Simulation summary

## surface-fluorinated ($\bar{1}$11)-oriented monoclinic HfO$_2$ (fluorine areal density 18.3 nm⁻²), surface F atom (bonded to Hf; 0.5 Å below the adsorbate-free surface's top heavy atom) beside intact adsorbed SiH3(NiPr2), adsorbed at a surface density of 0.76 × 10¹⁴ per cm²
r²SCAN on r²SCAN+rVV10 geometries results
remark: the surface is metastable, as it has a lower form; a bond of the surface opens
initial-state Bader charge of F (no core hole): -0.69 e
q$_{Bader}$(F) with the core hole (hole charge included): 0.04 e